Simulation summary

When the reaction WF6 → WF5* + F* at a full inhibitor layer of aniline (bound by aniline + OH* → C6H6N* + H2O; 4.5 per nm²) on OH-terminated amorphous Al2O3 (7.2 OH nm⁻²) (cell footprint 1.11 nm², gas pressure set to 10 Pa) is calculated with transition-state theory on HSE06-D3(BJ)//r²SCAN+rVV10 (remark: not checked against measurements; a higher saddle may lie on the way; one patch of a glass that a learned potential made; the slab has a lower form; with estimated vibrations), the common logarithm of the forward reaction rate coefficient (per second, from the adsorbed state) at 400 °C is -8.9. When the reaction O-H* + HfCl4 → O-HfCl3* + HCl at a full inhibitor layer of ethanol (bound by EtOH + OH* → C2H5O* + H2O; 5.9 per nm²), less one molecule per cell, on OH-terminated amorphous HfO2 (6.7 OH nm⁻²) (cell footprint 1.19 nm², gas pressure set to 10 Pa) is calculated with transition-state theory on optB88-vdW//r²SCAN+rVV10 (remark: not checked against measurements; one patch of a glass that a learned potential made; with estimated vibrations), the log10 of the site-normalised net rate (s⁻¹) at 150 °C, parallel reactions not considered is -5.1, the log10 of the site-normalised net rate (s⁻¹) at 250 °C, parallel reactions not considered is -4.4 and the log10 of the site-normalised net rate (s⁻¹) at 350 °C, parallel reactions not considered is -3.8. When an O atom (bonded to 2 Ga and 1 Zn; 3.29 Å from the defect) at an O vacancy holding one H (charge -1; as H on metal; the missing O was bonded to 1 Ga and 2 Zn; nearest metals Zn at 1.9 Å, Ga at 2.0 Å, Zn at 2.1 Å, Ga at 2.6 Å and Zn at 2.9 Å) in amorphous form of InGaZnO4 is calculated with LAK on r²SCAN geometries (remark: such values missed their lab check; a learned potential made the glass; metals trap two of the electrons, and in HSE06 such forms are almost never as stable as charge +1; includes a lasting rearrangement of the glass), the oxygen-17 quadrupolar coupling C_Q is 4.61 MHz. We ran r²SCAN+rVV10 on GaMe3 adsorbed on amorphous SiO2 with 4.1 OH per nm² (coverage 0.69 per nm², intact) (remark: this method missed its lab check; one small patch, and a learned potential made the glass; the surface is metastable, as it has a lower form) and found that its Ead (negative values indicate attraction to the surface) is -0.80 eV. When tetrakis(dimethylamido)molybdenum adsorbed on clean C54-TiSi2(001) (cell footprint 1.57 nm², gas pressure set to 10 Pa) is calculated with transition-state theory on r²SCAN+rVV10 (remark: not checked against measurements; the slab has a lower form), the log10 of the equilibrium site occupancy (fraction of sites) by the intact molecule at 250 °C, neglecting reactions is 0.0. We ran DFT-r2SCAN on an O atom (neighbours Zn at 1.98 Å (which has 3 O), Zn at 2.06 Å (4 O), In at 2.16 Å (5 O), Zn at 2.21 Å (4 O); 1.69 Å from the defect) at an O vacancy (charge +1; the missing O was bonded to 1 In and 3 Zn; nearest metals Zn at 1.6 Å, In at 2.1 Å, Zn at 2.1 Å, Zn at 2.5 Å and Zn at 3.1 Å) in indium zinc oxide (amorphous, 1 In per 3 Zn) (remark: a learned potential made the glass; it may ionize in a larger cell; this form is never the stable one in HSE06) and found that its Ns↑ − Ns↓ in the atom's PAW sphere is 0.007 electrons and its p-electron spin moment of the atom within its PAW sphere is 0.046 electrons. We ran ωB97X-D3(BJ) on gaseous MoF3⁺ (triplet, cation of: molybdenum trifluoride) and found that its ω_1 (harmonic, 6 modes in ascending order) is 67 1/cm, its ω_2 (harmonic, 6 modes in ascending order) is 74 1/cm, its ω_3 (harmonic, 6 modes in ascending order) is 193 1/cm, its ω_4 (harmonic, 6 modes in ascending order) is 727 1/cm, its ω_5 (harmonic, 6 modes in ascending order) is 793 1/cm and its ω_6 (harmonic, 6 modes in ascending order) is 845 1/cm. We ran ωB97M-V/SMD//B3LYP-D4 on the intermediate in the aqueous cleavage of the Si-Si bond of SiH2-SiH2 in the ring SiH2(SiH2)3 (a cluster model of amorphous silicon) by OH⁻ (3 further explicit waters, etchant at 1 mol/L, direct path with no adduct; at this point: with the bond broken and a new group on the center) and found that its charge of the central Si in Knizia's intrinsic atomic orbital scheme is 0.85 e, its IAO atomic charge on the departing Si atom is -0.37 e and its WBI of the newly formed Si–O bond is 0.74. We ran DFT-r2SCAN on a near-interface N vacancy in SiO2/Si3N4 (4.6 Å from interface 1 on the amorphous Si3N4 side, bonded to 3 Si atoms, EF at the valence-band top of amorphous Si3N4, relative to molecular N2) (remark: one site in one model; not converged with the cell's size; not checked against measurements) and found that its E_f (q = +1) is 1.69 eV and its E_f (q = -3) is 12.84 eV. When the reaction Rh(CH2CHCH2)(CO)2* → Rh(CH2CHCH)(CO)2* + H* on Rh(111) is calculated with RPBE//rev-vdW-DF2, the energy barrier for the surface reaction from the adsorbed initial state is 1.21 eV and the transition-state energy relative to the gas-phase reactant is -0.42 eV. We ran DFT-r2SCAN on VRh (P4/mmm, no. 123) (at the r2SCAN equilibrium geometry) (remark: the lattice has imaginary phonons at 295 K in one or more functionals) and found that its ρ₀λ product along a (constant mean free path approximation) is 4.99 ×10⁻¹⁶ Ω m², its c-axis ρ₀λ figure of merit in the constant-mean-free-path approximation is 5.76 ×10⁻¹⁶ Ω m² and its constant-mean-free-path ρλ (harmonic mean over the three principal axes) is 5.22 ×10⁻¹⁶ Ω m². We ran RPBE on an isolated Mo adatom on strained Cu(100) (in-plane εxx = εyy = −1.5%) (remark: the same calculation in r2SCAN+rVV10 missed its lab check on metal adatoms) and found that its adsorption energy relative to the free atom (negative = bound) is -2.167 eV. When the gas-phase reaction Ta(NtBu)(OtBu)3 → Ta(NtBu)(OtBu)2 + OtBu is calculated with a collision-limit estimate on ωB97M(2)//PBE0-D3(BJ) (remark: not checked against measurements), the upper-bound log10 k(p→∞) at 200 °C, with k in s⁻¹ is -32.5, the upper-bound log10 k(p→∞) at 300 °C, with k in s⁻¹ is -23.0 and the upper-bound log10 k(p→∞) at 400 °C, with k in s⁻¹ is -16.3. We ran PBEsol ΔSCF on r²SCAN+rVV10 geometries on an F atom (bonded to C, and to Ru of the surface) of intact adsorbed CH3F on clean Ru(0001) surface (0.99 nm⁻² coverage) (remark: not checked against measurements) and found that its F 1s BE shift (after adding the work function of the surface without adsorbates, reference: F attached to C in CH3F vapor) is -1.53 eV. We ran r²SCAN ΔSCF on an O atom (of a hydroxyl; neighbours Zn at 1.98 Å (which has 5 O), Ga at 2.11 Å (5 O), Ga at 2.18 Å (5 O); H at 0.969 Å; 0.97 Å from the defect) at interstitial H (charge +1; as a hydroxyl; nearest metals Ga at 2.4 Å, Zn at 2.4 Å, Ga at 2.6 Å, Ga at 3.1 Å and Ga at 3.2 Å) in gallium zinc oxide (amorphous, 5 Ga per 1 Zn) (remark: a learned potential made the glass; without the cell's charged background, about 0.2 eV higher per unit of positive charge) and found that its O 1s BE shift vs. mean O BE of the defect-free film is 1.43 eV. We ran r²SCAN+rVV10//rev-vdW-DF2 on the surface reaction SiBr2I(a) → SiBr2(a) + I(a) on the Si termination of hexagonal MoSi2(10-11) (remark: not checked against measurements; the surface itself rearranges) and found that its reaction energy with each species adsorbed separately is -0.88 eV.